Computed values

According to WC, Ba2ZnO2Br2 in C2/m (remark: doubtful: it includes the strain energy of another functional's geometry) has a formation energy per atom of -2.22 eV/atom. According to rVV10, NbMoSeTe3 in P3m1 has an elastic stiffness constant C33 of 46.00 GPa, an elastic stiffness constant C44 of 10.54 GPa, a highest spin magnetic moment among all atomic sites of 0.348 μB and a Voigt-Reuss-Hill Poisson ratio ν_VRH of 0.265. At the mBEEF level, Si3 Ti2 V1 in Amm2 shows a near-Fermi-level density of states (DOS, window half-width ≈ 0.2 eV) of 0.533 states/eV per atom. According to MACE-MPA-0 (machine-learned potential), Ba3 O1 S4 Si1 in R3m (on the lattice of Ba3GeS4O) (remark: without LO-TO splitting) has a highest-frequency Γ mode without LO–TO splitting of 848 cm-1.